{"formula": "MnFeCo2Ni4", "sg": "P4/mmm", "case": "Ru_{Co} (next to 4 Mn and 8 Ni), on 1 of 8 sublattice sites", "xc": "DFT-PBEsol", "density of states within about 0.4 eV of the Fermi energy [states/eV per atom]": 1.079, "DOS spin polarization near E_F [%]": -7.32, "largest on-site spin moment [μ_B]": 2.728}
{"formula": "Mg2Ti4CN", "sg": "P-3m1", "case": "B_{C}, on 1 of 4 sublattice sites", "xc": "r2SCAN+rVV10", "density of states within about 0.4 eV of the Fermi energy [states/eV per atom]": 0.662}
{"formula": "BaSr", "sg": "P63/mmc", "case": "V_{Ba}^×, 36 atoms per supercell", "xc": "r2SCAN+SOC", "density of states within about 0.4 eV of the Fermi energy [states/eV per atom]": 1.495}
{"formula": "In6N3PAs2", "sg": "P31m", "xc": "DFT-PBEsol", "density of states within about 0.4 eV of the Fermi energy [states/eV per atom]": 0.160}